Computed values

## GaB₂N₂As (space group #8), neutral Va_N (4-fold site), calculated in a cell of 36 atoms
revPBE+D3(BJ) results
remark: doubtful
total spin moment per cell: 0.986 Bohr magnetons

## VO2(B) (space group C2/m), (001) surface, 12.3 Å film
r2SCAN results
DOS within ~0.2 eV of E_F: 0.335 states/eV per atom
spin polarization around the Fermi energy: 100 %
largest local magnetic moment (spin contribution): 1.045 Bohr magnetons

## HgMg₄Te₅ (space group #82), (100) surface plane, thickness t = 5.1 Å
r2SCAN results
electron affinity (EA): 3.6 eV

## Al₅PAs₄ (space group #1), neutral Asᵢ, calculated in a cell of 30 atoms
HSE06 results
remark: doubtful
calculated largest gap near E_F: 0.734 eV

## B20 NiSi (space group #198), (001) surface plane, thickness t = 9.0 Å
LDA results
remark: doubtful: it includes the strain energy of another functional's geometry
surface energy per unit area: 1.3 J m⁻²

## InGaSe₂ (space group #8), sheet, 2L
r2SCAN results
direction-averaged hole mass m_h (harmonic mean): 2.657 mₑ

## BiSb₃Se₃STe₂, sheet
PET-OMat-S (machine-learned potential) results
mixing enthalpy ΔH_mix with respect to BiSb₃Se₄Te₂ and BiSb₃S₄Te₂ in the same 2D structure: 1.706 meV atom⁻¹

## Au5Cd8 (space group I-43m), neutral Au vacancy (12-fold site), 26-atom cell, Cd-rich
PBE results
remark: doubtful
formation energy: 0.0 eV

## W₂MoSi₃Ge₃ (space group #5)
PET-MAD-S 1.6+D3(BJ) (machine-learned potential) results
Voigt–Reuss–Hill shear modulus: 143.5 GPa
isotropic Young's modulus in the Voigt–Reuss–Hill (VRH) scheme: 342.6 GPa
highest Γ-point phonon frequency of the simulation cell: 376.1 cm^-1
enthalpy of mixing ΔH_mix from the C222 end members W₂MoSi₆ and W₂MoGe₆: 32.34 meV atom⁻¹

## beta-CsCl, (001) surface plane, thickness t = 6.9 Å
PBEsol results
nearest-neighbor distance averaged over all atoms: 3.369 Å
film thickness t from the outermost nuclear positions: 3.412 Å
shortest nearest-neighbor distance: 3.369 Å

## CaAg₄Bi₂ (space group #166), (101̄0) surface plane, thickness t = 5.6 Å
PBE results
calculated band gap E_g: 0.0 eV

## GeSiO₄ (space group #65), (100) surface plane, thickness t = 6.1 Å
WC results
remark: doubtful: it includes the strain energy of another functional's geometry
surface energy per unit area: 1.2 J m⁻²

## Bi₂Sb₂S₃Te₃ (space group #8), sheet, 2L
SCAN results
ionization potential: 5.3 eV

## Sr₃HfTi₂O₉ (space group #164)
PBE results
E_f: -3.2 eV/atom

## ZrV₂N₃ (space group #164), (101̄0) surface plane, thickness t = 5.2 Å
PBE results
E_vac − E_F: 4.6 eV

## Mg4Ge2SnSiN8 (space group P1)
optB88-vdW results
CBM effective mass: 0.25 mₑ